Computed values

C2H5N9Te in P2_1/c by r²SCAN+rVV10 -> distance between the nearest carbon and hydrogen atoms 1.09 Å, N–N nearest-neighbor distance 1.13 Å, distance between the nearest nitrogen and tellurium atoms 2.09 Å
Ti2Pd2InBi in I-42d by DFT (r2SCAN) -> distance between the nearest titanium and palladium atoms 2.64 Å, distance between the nearest palladium and indium atoms 2.69 Å, distance between the nearest palladium and bismuth atoms 2.72 Å
MgPt5Zn2 in I4/mmm by DFT (r2SCAN) -> distance between the nearest platinum and zinc atoms 2.62 Å, distance between the nearest magnesium and platinum atoms 2.79 Å, Pt–Pt nearest-neighbor distance 2.79 Å
Ba3Si4 in P4_2/mnm by DFT (r2SCAN) -> Si–Si nearest-neighbor distance 2.39 Å, distance between the nearest barium and silicon atoms 3.29 Å
Ba5BiGa5 in P-6m2 by DFT (r2SCAN) -> Ga–Ga nearest-neighbor distance 2.68 Å, distance between the nearest barium and gallium atoms 3.45 Å, distance between the nearest barium and bismuth atoms 3.48 Å
Nb2Rb3S11 in P2_1/c by r²SCAN+rVV10 -> S–S nearest-neighbor distance 2.08 Å, distance between the nearest niobium and sulfur atoms 2.22 Å, distance between the nearest rubidium and sulfur atoms 3.24 Å
TlMnAs3S6 in P31c by DFT (r2SCAN) -> distance between the nearest arsenic and sulfur atoms 2.23 Å, distance between the nearest manganese and sulfur atoms 2.60 Å, distance between the nearest thallium and sulfur atoms 3.20 Å
NaMg2VF8 in Cmmm by r²SCAN+U -> distance between the nearest vanadium and fluorine atoms 1.91 Å, distance between the nearest magnesium and fluorine atoms 1.96 Å, distance between the nearest sodium and fluorine atoms 2.14 Å
magnesium sulfite in R-3 by DFT (r2SCAN) -> distance between the nearest sulfur and oxygen atoms 1.54 Å, distance between the nearest magnesium and oxygen atoms 2.07 Å
GaNOZn in P3m1 by DFT (r2SCAN) -> distance between the nearest gallium and oxygen atoms 1.86 Å, distance between the nearest gallium and nitrogen atoms 1.87 Å, distance between the nearest zinc and nitrogen atoms 1.89 Å, distance between the nearest zinc and oxygen atoms 1.96 Å
Ni3Zn2 in R-3m by DFT (r2SCAN) -> distance between the nearest nickel and zinc atoms 2.44 Å
C2IrLa in Cc by DFT (r2SCAN) -> C–C nearest-neighbor distance 1.37 Å, distance between the nearest iridium and carbon atoms 2.05 Å, distance between the nearest lanthanum and carbon atoms 2.83 Å